Calculated properties

According to HSE06, Ga-site Sc neighboring Ga-site Mn in wurtzite GaN in P63mc (charge +1, spin 3/2, about Cs symmetry, nucleus: Ga with 4 N at 1.93 to 2.01 Å, 3.2 Å from the atom with the most spin, mean of 2 alike) (remark: the isotropic part lacks core polarization) has a smallest-magnitude principal value of the ⁶⁹Ga hyperfine tensor of 19.2 MHz, a ⁶⁹Ga A-tensor eigenvalue of intermediate magnitude of 19.3 MHz and a largest-magnitude principal value of the ⁶⁹Ga hyperfine tensor of 22.0 MHz. At the HSE06 level, a Ga vacancy neighboring O-site S in β-Ga2O3 in C2/m (charge 0, spin 1/2, on the Ga site with 4 O at a mean 1.84 Å and the O site with 3 Ga at a mean 1.87 Å, about C1 symmetry, nucleus: Ga with 6 O at 1.92 to 2.13 Å, 3.63 Å from the atom with the most spin) (remark: a lower, rearranged state exists; the isotropic part lacks core polarization) shows a smallest-magnitude principal value of the ⁶⁹Ga hyperfine tensor of -18.8 MHz, a ⁶⁹Ga A-tensor eigenvalue of intermediate magnitude of -21.1 MHz and a largest-magnitude principal value of the ⁶⁹Ga hyperfine tensor of -21.8 MHz. According to HSE06, Ga-site Au in ZB GaAs (charge 0, spin 1, about C3v symmetry, nucleus: Ga with 4 As at 2.45 to 2.47 Å, 3.99 Å from the atom with the most spin, mean of 6 alike) (remark: the ground state is unsure; sensitive to the k-mesh; the isotropic part lacks core polarization) has a smallest-magnitude principal value of the ⁶⁹Ga hyperfine tensor of -2.30 MHz, a ⁶⁹Ga A-tensor eigenvalue of intermediate magnitude of -10.6 MHz and a largest-magnitude principal value of the ⁶⁹Ga hyperfine tensor of -11.4 MHz. At the HSE06 level, a P vacancy neighboring Ga-site Cd in zinc-blende GaP in F-43m (charge +1, spin 1/2, about Cs symmetry, nucleus: Ga with 4 P at 2.36 to 2.39 Å, 3.68 Å from the atom with the most spin, mean of 2 alike, the higher in isotropic coupling's size of 2 such) (remark: this charge is never the stable one; the isotropic part lacks core polarization) shows a smallest-magnitude principal value of the ⁶⁹Ga hyperfine tensor of 24.9 MHz, a ⁶⁹Ga A-tensor eigenvalue of intermediate magnitude of 25.5 MHz and a largest-magnitude principal value of the ⁶⁹Ga hyperfine tensor of 30.8 MHz.